Computed values

With PBEsol on rescaled r2SCAN geometries, we obtain for a N(i) center in TiAl (space group P4/mmm) (under 1 bar of N2, if no compound forms) (remark: not checked against measurements; run without spin, though r2SCAN would give the crystal moments; beyond the dilute limit, so only a formal value) a log10 of the solubility in N atoms per host atom (100 °C) of 29.1, a log10 of the solubility in N atoms per host atom (400 °C) of 14.0 and a log10 of the solubility in N atoms per host atom (800 °C) of 7.1.
With r²SCAN, we obtain for Sn on Si's site next to a vacancy of O in α-quartz SiO2 (space group P3221) (net spin 0 μB at charge +2 and 1 μB at charge +1) (remark: it has rearranged away from the named sites; one charge is never the lowest (negative U); an unsure charge correction; one vibration describes it poorly; such barriers missed their lab check, and real ones can be far lower) a classical capture barrier from the configuration-coordinate curves (hole capture at charge +1) of 0.18 eV and a Marcus capture barrier (hole capture at charge +1) of 0.16 eV.